Calculated properties

CH<sub>3</sub>C(CH<sub>2</sub>)CH<sub>3</sub>(ads) → CH<sub>3</sub>C(CH<sub>2</sub>)CH<sub>2</sub>(ads) + H(ads) on Al/Cu-terminated η2-CuAl(001) in the b < c < a axis setting by harmonic transition-state theory on rev-vdW-DF2 (remark: this method missed its lab check on barriers) -> log10 of the forward rate constant in s⁻¹ (200 °C) 2.0, log10 of the forward rate constant in s⁻¹ (300 °C) 4.1, log10 of the forward rate constant in s⁻¹ (400 °C) 5.6, log10 of the backward rate constant in s⁻¹ (300 °C, per site at unit coverages) 2.6, log10 of the reaction probability per collision from the gas (300 °C) -3.9
W substituting for Ru at the Σ5 (210)[001] symmetric tilt grain boundary in CsCl-type RuAl, 0.84 solute atoms per nm² by RPBE (remark: not checked against measurements) -> segregation energy from the same sort of site in bulk RuAl (negative if bound) (most stable site) -1.75 eV
La at the Cu/β-Si<sub>3</sub>N<sub>4</sub> coincidence phase boundary, (111) plane of Cu against (0001) plane of β-Si<sub>3</sub>N<sub>4</sub>, one solute atom per 0.50 nm², matched at 9:1 surface cells, rotated by 0°, Si3N4 strained by -0.3% and -0.3% by r2SCAN (remark: not checked against measurements; an idealized interface, with no sites tried inside the Si3N4) -> segregation energy from a substitutional site in bulk Cu (negative if bound) (most stable site) -3.28 eV
a-In–Ga–Zn–O with cation ratio In:Ga:Zn = 3:1:2, Zn atom (bonded to 4 O; 3.22 Å from the defect) at interstitial H (charge +1; as a hydroxyl; nearest metals In at 2.4 Å, In at 2.4 Å, Ga at 2.4 Å, Zn at 2.6 Å and Zn at 3.2 Å) by r2SCAN (remark: not checked against measurements; a learned potential made the glass; without the cell's charged background, about 0.2 eV higher per unit of positive charge; with the core hole its sign may differ) -> initial-state Zn 1s binding-energy shift (relative to its element's mean in the defect-free film) -0.12 eV, initial-state Zn 1s binding-energy shift (relative to the same atom without the defect) 0.08 eV